compound, space group, case, method, nearest Cl–Cu separation [Å], d(Cl–nearest ideal Cu site) [Å]
Cu, Fm-3m, "interstitial Cl, most stable site, Cl next to 6 Cu", r2SCAN, 2.13, 1.58